{"compound": "bilayer of BiTeBr (Br-Bi-Te from the bottom) on BiTeBr (Te-Bi-Br from the bottom) sliding from AbC AcB to AbC BaC stacking", "system": "anion positions in capital letters, lowest atomic plane first", "method": "HSE06-D3(BJ) on r²SCAN+rVV10 geometries", "remark": "not checked against measurements", "Δ(V_vac,top − V_vac,bottom) [mV]": 33.0, "2D ferroelectric polarization (half the magnitude of the out-of-plane dipole change per area on switching) [pC/m]": 0.146}
{"compound": "bilayer of GaSe-type GaInS2 (S-Ga-In-S from the bottom) sliding from AbbA BaaB to AbbA CbbC stacking", "system": "anion positions in capital letters, lowest atomic plane first", "method": "HSE06-D3(BJ) on r²SCAN+rVV10 geometries", "remark": "not checked against measurements", "Δ(V_vac,top − V_vac,bottom) [mV]": -1.2, "2D ferroelectric polarization (half the magnitude of the out-of-plane dipole change per area on switching) [pC/m]": 0.005}
{"compound": "bilayer α-In2Se3-type In2S3 with neither fourfold side at the interface, sliding from AbBcA BaCcB to AbBcA CbAaC stacking", "system": "under a normal load of 4 GPa, stacking sequence read from the bottom, uppercase = anion", "method": "HSE06-D3(BJ) on r²SCAN+rVV10 geometries", "remark": "not checked against measurements; a layer's own planes slip at some shifts, so it may keep its form only by symmetry", "Δ(V_vac,top − V_vac,bottom) [mV]": 14.3, "2D ferroelectric polarization (half the magnitude of the out-of-plane dipole change per area on switching) [pC/m]": 0.063}
{"compound": "PtSSe(Se-Pt-S)/ZrS2 on sliding AbC AcB → AbC BaC, PtSSe on top and its atoms listed from the bottom", "system": "bottom-up stacking notation, uppercase anions, strained into a commensurate 1×1 cell", "method": "HSE06-D3(BJ) on r²SCAN+rVV10 geometries", "remark": "not checked against measurements", "Δ(V_vac,top − V_vac,bottom) [mV]": -96.7, "2D ferroelectric polarization (half the magnitude of the out-of-plane dipole change per area on switching) [pC/m]": 0.428}
{"compound": "AbbA BccB-to-AbbA CaaC sliding path of the Se-Ga-Ga-Te-Te-Ga-Ga-Se (bottom to top) Ga2SeTe bilayer of GaSe-type layers", "system": "anion positions in capital letters, lowest atomic plane first", "method": "HSE06-D3(BJ) on r²SCAN+rVV10 geometries", "remark": "not checked against measurements", "Δ(V_vac,top − V_vac,bottom) [mV]": 57.0, "2D ferroelectric polarization (half the magnitude of the out-of-plane dipole change per area on switching) [pC/m]": 0.252}
{"compound": "antiparallel heterobilayer of MgCl2 on PtSe2 undergoing interlayer sliding from AbC AcB to AbC BaC", "system": "bottom-up stacking notation, uppercase anions, strained into a commensurate 1×1 cell", "method": "HSE06-D3(BJ) on r²SCAN+rVV10 geometries", "remark": "not checked against measurements", "Δ(V_vac,top − V_vac,bottom) [mV]": -20.9, "2D ferroelectric polarization (half the magnitude of the out-of-plane dipole change per area on switching) [pC/m]": 0.092}
{"compound": "bilayer of α-In2Se3-type In2Te3 (fourfold side down) sliding from AbBcA BaAcB to AbBcA CbBaC stacking", "system": "anion positions in capital letters, lowest atomic plane first", "method": "rev-vdW-DF2", "remark": "not checked against measurements; rough, as the gap is nearly or fully closed; a layer's own planes slip at some shifts, so it may keep its form only by symmetry", "Δ(V_vac,top − V_vac,bottom) [mV]": -37.0, "2D ferroelectric polarization (half the magnitude of the out-of-plane dipole change per area on switching) [pC/m]": 0.164}